Task: estimate the MACE-MPA-0 (machine-learned potential) result for a (11-20) slab of NiTeS2 (R-3m) (3.4 Å film).
Answer: surface energy 0.24 J/m2

Q: What does HSE give for a (0001) slab of CuCo (R-3m) (16.4 Å film) (remark: doubtful: it includes the strain energy of another functional's geometry)?
A: The surface energy is 1.04 J/m2.

Q: What does GGA-PBEsol give for the (100) surface of CaFeSn3 (I4mm) (4.7 Å film)?
A: The surface energy is 0.74 J/m2.

Q: What does r²SCAN give for a (110) slab of InCrHf2 (P4/mmm) (4.6 Å film) (remark: doubtful: the cells may be in different spin or electronic states, so their differences needn't come from the stated change)?
A: The surface energy is 1.86 J/m2.

Task: estimate the r²SCAN result for a (110) slab of AuPd4Nb5 (P4/mmm) (7.9 Å film).
Answer: surface energy 2.21 J/m2

Q: What does GGA-PBEsol give for a (110) slab of Rh3MnZr4 (P4/mmm) (4.6 Å film)?
A: The surface energy is 1.72 J/m2.

Task: estimate the HSE result for a (001) slab of AuPdBa4 (C2/c) (12.7 Å film) (remark: doubtful: it includes the strain energy of another functional's geometry).
Answer: surface energy 0.30 J/m2

Q: What does r²SCAN give for the (100) surface of PtNi8 (I4/mmm) (3.7 Å film)?
A: The surface energy is 2.33 J/m2.

Q: What does HSE give for a (11-20) slab of Ni2PdCo (R3m) (7.7 Å film) (remark: doubtful: it includes the strain energy of another functional's geometry)?
A: The surface energy is 1.17 J/m2.

Q: What does HSE give for the (10-10) surface of Zr2In (P63/mmc) (8.7 Å film) (remark: doubtful: it includes the strain energy of another functional's geometry)?
A: The surface energy is 1.88 J/m2.

Task: estimate the r²SCAN result for the (010) surface of PtAu5 (Cmmm) (6.0 Å film).
Answer: surface energy 1.15 J/m2

Q: What does PBEsol+D3(BJ) give for a (11-20) slab of Al2BP2As (P3m1) (7.4 Å film) (remark: doubtful: it includes the strain energy of another functional's geometry)?
A: The surface energy is 1.19 J/m2.

Task: estimate the GGA-PBEsol result for a (001) slab of CoPSe (P213) (13.8 Å film).
Answer: surface energy 1.30 J/m2

Task: estimate the GGA-PBEsol result for a (110) slab of Rh5Y4Ca (P4/mmm) (9.6 Å film).
Answer: surface energy 1.40 J/m2

Q: What does r²SCAN+rVV10 give for a (10-10) slab of Ni4Sc3Y (R-3m) (6.4 Å film) (remark: doubtful: it includes the strain energy of another functional's geometry)?
A: The surface energy is 1.80 J/m2.

Task: estimate the r²SCAN+rVV10 result for the (010) surface of Nb2CoSi2 (C2/m) (7.3 Å film).
Answer: surface energy 3.14 J/m2